First-principles data

crystal, symmetry, theory, density [g cm⁻³], ΔE vs. competing phases [meV/atom], cohesive energy per atom [eV per atom]
LuSeCl, Pmmn, r2SCAN+rVV10, 5.94, 7, 5.19